PAt3 in R-3
functional: PET-MAD-S 1.6+D3(BJ) (machine-learned potential)
remark: doubtful: it relaxed to a cell whose proportions differ from the given one's by over 8%
bulk modulus: 8 GPa